DFT results

monoclinic HfO2(-111) bearing 2.3 terminal OH and 2.3 bridging OH per nm² (hydroxylated), reaction O-GaMe2* + H2O → O-GaMe(OH)* + CH4 (co-reactant's ligand exchange; following O-H* + GaMe3 → O-GaMe2* + CH4; the grafted Ga is bonded to one O and one OH of the surface), periodic cell with a 1.31 nm² cross section / HSE06-D3(BJ)//r²SCAN+rVV10 / slab LUMO energy relative to vacuum after the reaction step (any gaseous product removed) -1.42 eV